Compound & Space group & Case & Method & Remark & Result \\
\hline
Hg2ZnSe3 & Cc & - & r²SCAN+rVV10 & - & states at Fermi level with spin-orbit coupling 0.001 per eV per atom \\
Hf$_3$O$_3$N$_2$ & Cm & - & r²SCAN & - & volume 14 Å³ per atom \\
Pb2ZrTiO6 & P4mm & neutral Zr vacancy, Zr-rich & r²SCAN & - & defect formation energy 13.5 eV \\
EuAuIn4 & Cmcm & (001) surface, ending in In over In and EuAuIn and, on the other side, ending in In over EuAuIn & r²SCAN & - & mean surface energy 0.77 J/m²; mean tensile surface stress averaged over directions 0.8 N/m \\
MgTi$_2$O$_4$ & I4$_1$/a & - & r²SCAN+U & - & net moment 0.0 μB per atom \\
SrAu$_2$SiSe$_4$ & I222 & (001) facet, outermost layer 2 Se, subsurface SrAu$_2$Si, from the bulk band edges & HSE06 & - & electron affinity 4.3 eV \\
zinc-blende ZnSe & F-43m & La on Zn's site & HSE06 & - & transition level above valence band (+1/0) 2.40 eV; transition level below conduction band (+1/0) 0.02 eV \\
β-Si$_3$N$_4$ & - & interstitial Ag (Ag$_\text{i}$) diffusion, charge state +1 & CCSD(T) embedded in RPA+ & this method missed its lab check & migration barrier (along [0 0 1]) 0.05 eV \\
B-Ta$_2$O$_5$ & - & Na incorporated on the Ta sublattice & DD-RSH-CAM & - & transition level above valence band (0/-1) 2.27 eV; transition level below conduction band (0/-1) 3.44 eV; transition level above valence band (-3/-4) 2.68 eV; transition level below conduction band (-3/-4) 3.02 eV \\
Zn$_3$O(SO$_4$)$_2$ & P2$_1$/m & F incorporated on the O sublattice, 2e site at (0.13, 0.25, 0.01), most favorable growth conditions for the defect & r²SCAN with HSE06 band edges & - & formation energy with Fermi level in mid gap 0.90 eV \\
BaGe$_4$O$_9$ & P321 & interstitial Ge, optimal growth conditions for forming the defect & r²SCAN with HSE06 band edges & further charges may be stable; The perfect crystal gains by a distortion that a defect or a carrier set off in another calculation, so it is probably unstable at 0 K, and these numbers are for the undistorted form & formation energy with Fermi level in mid gap 0.91 eV \\
AsSe$_2$ & C2 & Sb incorporated on the Se sublattice, direct coordinates 0.03 0.28 0.93, Wyckoff symbol 4c & HSE06 & - & transition level above valence band (+1/0) 0.57 eV; transition level below conduction band (+1/0) 1.20 eV; transition level above valence band (0/-1) 0.79 eV; transition level below conduction band (0/-1) 0.98 eV \\
Sr$_5$SeS$_4$ & C2/m & N incorporated on the Se sublattice, optimal growth conditions for forming the defect & r²SCAN+rVV10 with HSE06 band edges & - & formation energy with Fermi level in mid gap 1.43 eV \\
D019 Co3Pt & P63/mmc & (0001) surface, ending in Co3Pt over Co3Pt & r²SCAN & - & moment within spheres of topmost atoms (Co) 2.11 μB; moment within spheres of topmost atoms (Pt) 0.38 μB \\
Be$_2$Sn$_2$As$_3$P & C2 & O incorporated on the As sublattice, direct coordinates 0.25 0.74 0.7, Wyckoff symbol 4c & r²SCAN with HSE06 band edges & further charges may be stable & emission width at 300 K (hole capture at charge -2) 0.22 eV \\
half-Heusler HfRhSb & - & (111) facet, outermost layer Sb, subsurface Rh and, on the other side, outermost layer Hf, subsurface Rh & r²SCAN & - & mean surface energy 1.91 J/m²; mean tensile surface stress averaged over directions 0.8 N/m \\